Task: estimate the DFT-r2SCAN result for a Si dangling bond (backed by two Si and one Ge, a model of the Pb1 centre) near the interface of SiO2 on biaxially strained Si0.5Ge0.5(001) (in-plane lattice constant of Si) (1.0 Å into the Si0.5Ge0.5 from interface 1, total charge +1, reaction: Si-H + H on an anion → bare Si + H2) (remark: one path at one site in one model; the reactants have a lower arrangement; a lower spin state wasn't relaxed; the same calculation in HSE06 missed its lab check).
Answer: initial-state energy relative to an isolated neutral dangling bond, gas-phase H2 and a hole at the valence-band maximum of Si0.5Ge0.5 0.71 eV

Q: What does r²SCAN ΔSCF on r²SCAN+rVV10 geometries give for a surface Mo atom (bonded to 10 Mo, and to F of the adsorbate; 0.1 Å above the adsorbate-free surface's top heavy atom; one of 5 alike) beside intact adsorbed WF6 on bare Mo(110) (coverage 0.89 per nm²) (remark: its lab check passed, but had no case like this; partly dissociated, with a bond stretched by over 18%; at best metastable, as a reacted form is lower)?
A: The Mo 3d5/2 XPS peak position on a Fermi-referenced binding-energy scale calibrated with one measured line is 227.91 eV, the Mo 3d5/2 CLS relative to the substrate component is 0.01 eV, the initial-state term of ΔE_B(Mo 3d5/2) relative to the substrate line is 0.13 eV and the relaxation contribution to the Mo 3d5/2 chemical shift with respect to the substrate peak is -0.12 eV.

Task: estimate the r²SCAN+rVV10 result for an I atom (bonded to Hf; accepting 2 H bonds from N; one of 4 alike) of intact adsorbed HfI4 on (0001)-oriented β-Si3N4 with surface concentrations of 6.0 × 10¹⁴ NH2/cm² and 6.0 × 10¹⁴ NH/cm² (coverage 0.67 per nm²).
Answer: r(I-Hf) 2.76 Å, shortest H···acceptor distance among hydrogen bonds accepted from N 2.81 Å and z coordinate relative to the highest non-hydrogen atom of the slab without adsorbate 2.5 Å

Q: What does ωB97M-V//ωB97X-D3(BJ) give for the fragmentation pathway [TaF4Cl]⁺ → TaF4 + [Cl]⁺ (gas phase) (remark: not checked against measurements)?
A: The dissociation energy D_0 is 5.91 eV.

Task: estimate the ωB97M(2) with measured sublimation enthalpies result for the reaction Ru(CH2CHCHCH2)(CO)3(g) + 11/2 O2(g) → Ru(s) + 4 CO2(g) + 3 CO(g) + 3 H2O(g) (remark: the same calculation in ωB97M-V missed its lab check).
Answer: ΔH_r at 298 K -22.36 eV

Q: What does HISS give for hydrogen interstitial defect in amorphous In-Ga-Zn oxide of metal composition In:Ga:Zn = 10:1:1 (remark: a learned potential made the glass; not checked against measurements; leaves out levels buried in the valence band; some of its traps are shallow in r2SCAN, and may ionise in a larger cell)?
A: The standard deviation over sites of the filled Kohn-Sham defect level (charge -1, as a hydroxyl beside two trapped electrons) is 0.49 eV.

Q: What does ωB97X-D3(BJ) give for the reactant complex of the gas-phase ligand exchange Pt(acac)2 + Zn(C2H5)2 → Pt(C2H5)(acac) + Zn(C2H5)(acac) (singlet; acac: acetylacetonate)?
A: The scissile Pt–O bond distance is 1.98 Å, the MBO(Pt–O) for the bond broken during the reaction is 1.14, the scissile Zn–C bond distance is 1.98 Å, the MBO(Zn–C) for the bond broken during the reaction is 0.97, the Pt–C separation for the bond created by the reaction is 4.32 Å and the Mayer bond order of the Pt–C bond formed in the reaction is 0.00.

Task: estimate the r²SCAN+rVV10 result for a free-standing (111) film of 5 cation layers cut from cubic (Fm-3m) HfO2 (at +3% biaxial strain, bare, held to its symmetry) (remark: not checked against measurements).
Answer: bulk energy change from the unstrained monoclinic (P21/c) phase to the parent crystal at the slab's strain 260.6 meV per cation

Task: estimate the binary-encounter-Bethe (BEB) theory on Hartree-Fock orbitals with an ωB97M-V threshold result for gaseous B(NH2)3 (name: triaminoborane) (remark: not checked against measurements).
Answer: electron collisional ionisation rate coefficient in a Maxwellian plasma with kT_e = 2 eV 3.7e-16 m³/s, electron collisional ionisation rate coefficient in a Maxwellian plasma with kT_e = 3 eV 2.5e-15 m³/s, electron collisional ionisation rate coefficient in a Maxwellian plasma with kT_e = 5 eV 1.4e-14 m³/s and electron collisional ionisation rate coefficient in a Maxwellian plasma with kT_e = 10 eV 6.8e-14 m³/s

Q: What does B3LYP-D4/C-PCM give for the fourth transition state in the aqueous cleavage of the Si-Si bond of SiH2-SiH2 in the ring SiH2(SiH2)3 (a cluster model of amorphous silicon) by F⁻ (3 further explicit waters, etchant at 1 mol/L, associative path; at this point: H transfer)?
A: The interatomic distance r(Si-Si) for the bond to the departing group is 4.146 Å and the imaginary frequency magnitude is 1069 cm^-1.

Q: What does PBEsol on HSE06 geometries give for a Sc_Si center in alpha-quartz silicon dioxide [P3_221] (charge 0, spin 1/2, about C1 symmetry, nucleus: O with 1 Si at 1.67 Å and 1 Sc at 2.11 Å, with the most spin) (remark: HSE06, which gave the structure, may spread the hole too far)?
A: The isotropic hyperfine interaction with the oxygen-17 nucleus is -17.9 MHz, the ¹⁷O dipolar hyperfine coupling T (A∥ = a_iso + 2T) is -78.3 MHz, the C_Q(¹⁷O) is -7.59 MHz and the spin-up minus spin-down electron count in the atom's Voronoi cell is 0.533 electrons.

Task: estimate the DFT-r2SCAN result for Mo at the Ru/TiN coincidence phase boundary, (0001) plane of Ru against the N-terminated (111) plane of TiN (substituting on the most open Ru site, one solute atom per 1.01 nm², matched at 16:13 surface cells, rotated by 13.9°, TiN strained by 0.3% and 0.3%) (remark: not checked against measurements; an idealized interface, with no sites tried inside the TiN).
Answer: dopant or impurity segregation energy, bulk Ru substitutional site as zero (negative if trapped) -0.13 eV

Task: estimate the DFT-HSE06 result for a vacancy of C next to a vacancy of Si in 3C-SiC [F-43m] (3C polytype, charge 0, spin 1, about C3v symmetry, nucleus: C with 3 Si at 1.83 Å, with the most spin, mean of 3 alike).
Answer: carbon-13 contact hyperfine coupling 70.6 MHz, b(¹³C) (where A∥ = a + 2b) 23.0 MHz, spin-up minus spin-down electron count in the atom's Voronoi cell 0.532 electrons, s-projected spin magnetization within the atom's PAW sphere 0.028 electrons and p-orbital spin population in the atom's PAW sphere 0.265 electrons

Task: estimate the PBEsol on HSE06 geometries result for a Rh_Si center in diamond cubic silicon [Fd-3m] (charge 0, spin 1/2, about C3v symmetry, nucleus: Si with 4 Si at 2.35 to 2.36 Å, 3.79 Å from the atom with the most spin, mean of 3 alike) (remark: sensitive to the k-mesh; the isotropic part lacks core polarization).
Answer: isotropic HFCC of ²⁹Si -22.9 MHz and b(²⁹Si) (A∥ = a + 2b) -3.17 MHz

Q: What does B2GP-PLYP-D3(BJ)//ωB97X-D3(BJ) give for the gas-phase ion-pair formation e⁻ + AlMe3(thf) → AlMe2(thf)⁺ + CH3⁻ + e⁻ (thf: tetrahydrofuran) (remark: not checked against measurements)?
A: The thermochemical reaction threshold ΔE(0 K) is 8.07 eV.

Q: What does HSE06 (relaxed in HSE06) give for O vacancy in amorphous In–Ga–Zn–O with a cation ratio In:Ga:Zn of 1:1:4 (mean over sites, Fermi level at the conduction band minimum, against ½O2) (remark: a learned potential made the glass; not checked against measurements; some of its traps are shallow in r2SCAN, and may ionise in a larger cell)?
A: The formation energy in charge state 0 is 3.52 eV.

Q: What does DFT-HSE06 give for an O vacancy with added 2 H near the interface of amorphous Al2O3 on β-Ga2O3(-201) (1.1 Å into the amorphous Al2O3 from interface 1) (remark: one site in one model; a lower structure may be missing; the passivant doesn't stay bonded at the defect; a nearby site is lower; a lower state of another sort isn't counted; includes a wider rearrangement of the stack; its depth differs with its charge; not checked against measurements)?
A: The binding energy (positive if bound) relative to 2 free H atoms (Fermi level at the VBM of β-Ga2O3) is 9.03 eV.

Task: estimate the harmonic transition-state theory on r²SCAN+rVV10//rev-vdW-DF2 result for the reaction Ni(Cp)* + H* → Ni* + CpH* on Ni(111) (remark: the same calculation in rev-vdW-DF2 missed its lab check on barriers; a lower path, on which other bonds change too, may exist; only an estimate, as no saddle converged).
Answer: log10 of the forward rate constant in s⁻¹ at 200 °C, per site at unit coverages -3.0, log10 of the forward rate constant in s⁻¹ at 300 °C, per site at unit coverages -0.4, log10 of the forward rate constant in s⁻¹ at 400 °C, per site at unit coverages 1.5 and 300 °C reverse rate constant per site at unit coverages, log10(k/s⁻¹) 8.6

Task: estimate the ωB97M-V without VV10//ωB97X-D3(BJ) result for gaseous MnOBr (name: bromooxomanganese) (remark: not checked against measurements; spin-contaminated).
Answer: mean static electronic polarizability ⟨α⟩ 8.02 Å³

Task: estimate the HSE06 ΔSCF result for an O atom (bonded to 1 Ga at 1.97 Å and 2 Hf at 2.05 to 2.08 Å; 0.6 Å into the amorphous HfO2 from the interface) in a stack of HfO2 on GaAs(110) (remark: atoms' shifts narrowly missed their lab check; one small model of the interface).
Answer: core-level shift (CLS) of O 1s from its mean binding energy at interior sites of the amorphous HfO2 -0.16 eV

Q: What does B2GP-PLYP-D3(BJ)//ωB97X-D3(BJ) give for the gas-phase dissociation HiPr-amd → CH3CHNHC(CH3)NCH(CH3)2 + CH3 (parent molecule: N,N'-diisopropylacetamidine) (remark: not checked against measurements)?
A: The bond dissociation energy at 0 K is 3.39 eV.

Q: What does DFT-PBEsol give for the 180° (010) wall between ferroelectric domains of Pca21 orthorhombic Hf0.5Zr0.5O2 (with the tetragonal pattern kept and the polar layers in register, cations ordered in planes that alternate along c) (remark: not checked against measurements)?
A: The γ_DW is 351.4 mJ/m², the wall-migration barrier for the entire wall advancing one step, each O staying in its own cation tetrahedron is 38.2 mJ/m² and the cross-wall polarization change (O staying in its cation tetrahedron) is 108.8 μC cm⁻².

Q: What does r²SCAN-D4//ωB97X-D3(BJ) give for MnCl(CO)⁻ formation through loss of neutral CO in DEA to gaseous MnCl(CO)2 (remark: not checked against measurements)?
A: The thermochemical reaction threshold ΔE(0 K) is -0.60 eV.

Q: What does r²SCAN + defect scattering theory give for a Fe_Al center in Al (aluminum) [Fm-3m] (remark: it's magnetic in only some functionals)?
A: The residual resistivity per atomic percent in the dilute limit is 4.67 μΩ cm per at.%.